First-principles data

compound	space group	case	theory	remark	result
monoclinic S2 Se2 Y3(001) surface	#12	13.6 Å thin film	DFT (PBEsol)	-	computed band gap 0.00 eV
cubic Ni1 Pb1 Th1(110) surface	#216	9.3 Å thin film	HSEsol+SOC	-	ionization energy 3.59 eV
A15 V3Pd	Pm-3n	Li substituting for V, 1 in 24	HSE12s	-	density of states within about 0.4 eV of the Fermi level 0.754 states/eV per atom
orthorhombic Ca1 Cd1 Cu4 Si2 Te8	#38	-	GAM	doubtful: it includes the strain energy of another functional's geometry	formation energy -0.15 eV/atom
hexagonal Ga1 Mg2 Rh1	#194	-	r2SCAN meta-GGA	-	lattice constant a 4.312 Å; lattice constant c 8.687 Å
Cu2Pd3O8	Imm2	-	WC	doubtful: it includes the strain energy of another functional's geometry	energy of mixing from Cu5O8 and Pd5O8 in the F-43m structure -54.67 meV/atom
rhombohedral Ga2 Mg2 Pt3	#166	-	r2SCAN meta-GGA	-	density of states within about 0.4 eV of the Fermi level 0.218 states/eV per atom
trigonal As3 Ga1 In7 P5	#156	V_P⁰ center (site 3 of 5), 48-atom simulation cell	M05	-	largest spin moment on one atom 0.076 μB
trigonal La3 P2 S1	#164	V_P⁰ center, 54-atom simulation cell	rMS-RPBEl	-	density of states within about 0.4 eV of the Fermi level 0.375 states/eV per atom
Al3P2As	P-4m2	neutral Al vacancy (site 4 of 4), 48-atom cell	DFT-LDA	doubtful	net spin moment of the cell 0.002 μB; largest spin moment on one atom 0.000 μB
rhombohedral F6 Rh1 Zn1	#148	-	HISS	-	computed gap between filled and empty levels 3.437 eV; largest spin moment on one atom 0.733 μB
Hf3 S10 Ti2	-	P_S center (site 3 of 5) in a sheet, substitution level 1/20	vdW-DF	doubtful	work function 6.35 eV